Calculated properties

SnO2 in the amorphous state, reaction Sn-O + H2 → Sn-H + H-O of one molecule with one Sn-O bond, before reaction, with the molecule by one 2.05 Å bond chosen for a low TS, which joins the attacked Sn (5 O neighbours) and the leaving O (3 Sn neighbours, at 102° and 131° to the bond)
functional: r²SCAN+rVV10
remark: a learned potential made the glass; other bonds change too
distance from the attacked Sn to the leaving O: 2.05 Å
distance from the attacked Sn to the molecule's attacking H: 2.17 Å
distance from the molecule's attacking H to the transferred H: 0.78 Å
distance from the leaving O to the transferred H: 2.49 Å